VHfS2Se2, two-dimensional (2D) nanosheet, uniaxially strained by +2% along a shortest lattice vector
functional: PW91
calculated band gap: 0.00 eV